- CuK₂O₂ in I4/mmm, No. 139: PBEsol near-Fermi-level density of states (DOS, window half-width ≈ 0.2 eV) 0.823 states/eV per atom, spin polarization P close to the Fermi level -99.85 %, VRH shear modulus G 15.23 GPa, E_VRH 39.53 GPa, C11 42.25 GPa, C12 24.20 GPa
- Mo₄Zr, thin film exposing the (100) face, ~7 Å thick ({210} of the parent cubic lattice), outermost Mo replaced by Nb: r²SCAN (remark: doubtful) near-Fermi-level density of states (DOS, window half-width ≈ 0.2 eV) 0.900 states/eV per atom
- CaMgAu2 in R-3m: MGGAC near-Fermi-level density of states (DOS, window half-width ≈ 0.2 eV) 0.439 states/eV per atom, avg. Fermi velocity v_F 7.941 10⁵ m/s
- Au₂Ho in I4/mmm, No. 139: HISS (remark: doubtful) near-Fermi-level density of states (DOS, window half-width ≈ 0.2 eV) 0.276 states/eV per atom, spin polarization P close to the Fermi level 0.70 %